First-principles data

1. SrPd2Zn4 [P42/mnm]: r2SCAN bandwidth of hyperbolic dispersion 0.00 eV, interband ε2 averaged over 800–2500 nm 22
2. InMoZr6 [R-3]: r2SCAN bandwidth of hyperbolic dispersion 0.00 eV, interband ε2 averaged over 800–2500 nm 53
3. Sn2Au4La3 [C2/m]: r2SCAN bandwidth of hyperbolic dispersion 0.00 eV, interband ε2 averaged over 800–2500 nm 33
4. Al2Sc2Y [Cmcm]: r2SCAN bandwidth of hyperbolic dispersion 0.00 eV, interband ε2 averaged over 800–2500 nm 29
5. CuPd4Sb2 [P4/mmm]: r2SCAN bandwidth of hyperbolic dispersion 0.00 eV, interband ε2 averaged over 800–2500 nm 14
6. BaSr3Mg8 [P3m1]: r2SCAN bandwidth of hyperbolic dispersion 0.00 eV, interband ε2 averaged over 800–2500 nm 45
7. Sn6NiTm2 [Cmmm]: r2SCAN bandwidth of hyperbolic dispersion 0.00 eV, interband ε2 averaged over 800–2500 nm 40
8. NH4Te2·NH3 [P1]: r2SCAN+rVV10 bandwidth of hyperbolic dispersion 1.21 eV, interband ε2 averaged over 800–2500 nm 0.36
9. SnInNb14 [Cmmm]: r2SCAN bandwidth of hyperbolic dispersion 0.00 eV, interband ε2 averaged over 800–2500 nm 51
10. Nb6Mo5Al [Immm]: r2SCAN bandwidth of hyperbolic dispersion 0.00 eV, interband ε2 averaged over 800–2500 nm 60
11. SnTiHf [P-62m]: r2SCAN bandwidth of hyperbolic dispersion 0.00 eV, interband ε2 averaged over 800–2500 nm 34
12. CaLa2Y2 [R-3m]: r2SCAN bandwidth of hyperbolic dispersion 0.00 eV, interband ε2 averaged over 800–2500 nm 30